## Ni-Cu-Al compound Ni2CuAl (space group No. 166), Al-site Si, 12.5% Si
r²SCAN results
density of electronic states g(E) within roughly 0.4 eV on either side of the Fermi level: 0.788 states/eV per atom

## Nb-Mn-Fe-Al compound NbMnFeAl (space group No. 216), Nb-site vanadium, 1 in 8
r²SCAN+rVV10 results
remark: doubtful
density of electronic states g(E) within roughly 0.4 eV on either side of the Fermi level: 0.570 states/eV per atom
spin polarisation in the vicinity of the Fermi level: -18.17 %
net spin magnetic moment per cell: 39.37 Bohr magnetons
largest local magnetic moment (spin contribution): 3.486 Bohr magnetons

## Sc2VRh5B2 (scandium vanadium rhodium boride) (space group No. 127), vanadium-site Zr, 1 in 4
PBEsol results
density of electronic states g(E) within roughly 0.4 eV on either side of the Fermi level: 0.529 states/eV per atom
spin polarisation in the vicinity of the Fermi level: 19.36 %
net spin magnetic moment per cell: 1.742 Bohr magnetons
largest local magnetic moment (spin contribution): 0.756 Bohr magnetons

## La-Ga compound LaGa2 (space group No. 191)
PBEsol results
density of electronic states g(E) within roughly 0.4 eV on either side of the Fermi level: 0.633 states/eV per atom
G_VRH: 56.62 GPa
VRH-averaged elastic modulus E: 135.4 GPa
elastic modulus C11: 166.0 GPa
elastic modulus C12: 41.42 GPa
elastic modulus C13: 40.36 GPa

## 1T-NbSe2, Nb-site vanadium, 1 in 9
optB88-vdW results
density of electronic states g(E) within roughly 0.4 eV on either side of the Fermi level: 0.524 states/eV per atom
spin polarisation in the vicinity of the Fermi level: -0.91 %
largest local magnetic moment (spin contribution): 1.428 Bohr magnetons

## Sc3In7 (space group P-1), Zr substituting for Sc (next to 10 In and 2 Sc), 1 in 9
WC results
density of electronic states g(E) within roughly 0.4 eV on either side of the Fermi level: 0.519 states/eV per atom

## Ca-Pt compound CaPt2 (space group No. 194), neutral interstitial B, 36-atom cell
OFR2 results
density of electronic states g(E) within roughly 0.4 eV on either side of the Fermi level: 0.519 states/eV per atom

## Mo-Co compound Mo4Co3 (space group No. 65), neutral Co on the Mo site (14-fold site), 28-atom cell
HSE12s results
density of electronic states g(E) within roughly 0.4 eV on either side of the Fermi level: 0.538 states/eV per atom
spin polarisation in the vicinity of the Fermi level: 7.30 %
net spin magnetic moment per cell: 30.1 Bohr magnetons
largest local magnetic moment (spin contribution): 2.406 Bohr magnetons

## Pt-Cu compound Pt7Cu5 (space group No. 25), neutral Pt vacancy defect (site 5 of 5), 36-atom cell
LDA results
density of electronic states g(E) within roughly 0.4 eV on either side of the Fermi level: 0.782 states/eV per atom

## α-OSn (space group No. 129), Sn-site Tl, 25% Tl
HSE06 results
density of electronic states g(E) within roughly 0.4 eV on either side of the Fermi level: 0.132 states/eV per atom

## PtSeTe (space group P3m1)
r²SCAN+rVV10 results
density of electronic states g(E) within roughly 0.4 eV on either side of the Fermi level: 0.340 states/eV per atom

## Sr2Mg3Ag2 (space group C2/m), Au substituting for Mg (next to 4 Ag and 2 Mg), 1 in 12
MS0 results
density of electronic states g(E) within roughly 0.4 eV on either side of the Fermi level: 0.512 states/eV per atom